Simulation summary

| Compound | Space group | Method | Remark | Result |
|---|---|---|---|---|
| Al | Fm-3m | LDA | doubtful | mean carrier speed at the Fermi energy 14.51 10⁵ m/s |
| CdHgZnSe₃ | P3m1 | LDA | - | calculated bandgap 0.00 eV |